TiSi3C4 (Amm2)
functional: PBEsol
remark: doubtful
electron effective mass: 0.54 m_e